- Hg1 S2 Se2 Zn3 in P3m1, #156, neutral antisite Hg on the Se sublattice (site 3 of 4), periodic cell with 48 atoms: DFT-HSE06 average displacement of first-nearest-neighbor atoms away from the defect site 0.148 Å, largest host-atom relaxation distance 1.578 Å
- CaGa2SiN4 in I-42m, neutral Si vacancy, 32-atom cell: DFT-HSE06 average displacement of first-nearest-neighbor atoms away from the defect site 0.335 Å, largest host-atom relaxation distance 0.359 Å